Calculated properties

r²SCAN run on ordered Ga0.25Al0.75N (space group P-43m, #215) (remark: without LO-TO splitting) finished: maximum zone-center phonon frequency (no LO-TO splitting) = 724 cm⁻¹